Simulation summary

hybrid DFT (HSE06) run on bismuth indium bromide (BiInBr₆), 2D slab, under an in-plane biaxial strain of +2.4% finished: EA = 3.83 eV
DFT-PBE run on antimony(III) sulfide, 2D slab, uniaxial ε = +0.8% along the shortest lattice translation finished: EA = 5.25 eV
DFT-PBE run on ordered W₀.₅Mo₀.₅Se₀.₇₅S₀.₂₅Te, 2D slab, under an in-plane biaxial strain of +1.5% (remark: doubtful) finished: EA = 4.38 eV
DFT-PBEsol run on HfPtS4, sheet, +1% biaxial strain in its plane finished: EA = 5.22 eV
DFT (LDA) run on ordered ZrS₁.₅Se₀.₅, 2D slab, fixed Sn₂S₃Se cell finished: EA = 5.53 eV
HSE06@PBE run on PtHfSSe₃, 2D slab (remark: doubtful) finished: EA = 4.65 eV
PBE+D3(BJ) run on indium(II) sulfide, 2D slab finished: EA = 4.43 eV
PBE+D3 run on Bi₂STe₂, 2D slab (remark: doubtful) finished: EA = 5.02 eV
DFT-PBE run on Bi₃AsSe₆, 2D slab, uniaxial ε = +1.2% along the shortest lattice translation (remark: doubtful) finished: EA = 5.21 eV
DFT-PBEsol run on molybdenum(IV) sulfide, 2D slab, fixed MoSe₂ cell finished: EA = 4.79 eV
hybrid DFT (HSE06) run on Ti4N4Cl3Br, sheet (remark: doubtful) finished: EA = 5.54 eV
revPBE run on germanium(II) sulfide, 2D slab, under an in-plane biaxial strain of +1.2% finished: EA = 3.11 eV
HSEsol run on ordered GeS₀.₅Se₀.₅, 2D slab, under an in-plane biaxial strain of +4% finished: EA = 3.50 eV
DFT-PBEsol run on WSSe, 2D slab, under an in-plane biaxial strain of +2% (remark: doubtful) finished: EA = 4.33 eV
DFT (LDA) run on gallium monoselenide, 2D slab finished: EA = 3.86 eV
DFT-PBEsol run on strontium tin oxide (SrSnO₂), 2D slab (remark: doubtful) finished: EA = 3.10 eV
HSE06@PBE run on ordered SnS₀.₅Se₀.₅, 2D slab, uniaxial ε = +2.4% along the shortest lattice translation finished: EA = 3.40 eV
DFT-PBE run on ordered SnS₁.₅Se₀.₅, 2D slab, under an in-plane biaxial strain of +2% (remark: doubtful) finished: EA = 5.03 eV
PBE0@PBE run on AlN, sheet, +0.8% uniaxial strain along a shortest lattice vector finished: EA = 1.82 eV
DFT-PBEsol run on Cr2F3Cl3, sheet (remark: doubtful) finished: EA = 4.73 eV
HSE06@PBE run on gallium monosulfide, 2D slab finished: EA = 3.50 eV
WC run on ordered W₀.₅Mo₀.₅Se₂, 2D slab, in-plane uniaxial ε = +1.5%, ⊥ shortest lattice translation finished: EA = 3.87 eV
MS2 run on VSeTe, 2D slab (remark: doubtful) finished: EA = 5.27 eV
hybrid DFT (HSE06) run on Mo3S4Se2, sheet finished: EA = 3.81 eV